Calculations on monoclinic Y$_{3}$Ag$_{2}$Zn$_{2}$ (C2/m) with r2SCAN yield a lightness (L*) of 76, an a* value of 3, a b* value of 2 and a chroma C* of 3.
With r2SCAN, we obtain for tetragonal Sc$_{3}$TiRh$_{4}$ (P4/mmm) a V$_{zz}$(Ti) of 0.60 ×10²¹ V/m², an EFG asymmetry parameter η at the Ti site of 0.00, a Ti quadrupolar coupling constant C$_{Q}$ (absolute value) of 3.57 MHz and a highest Ti NQR frequency of 0.765 MHz.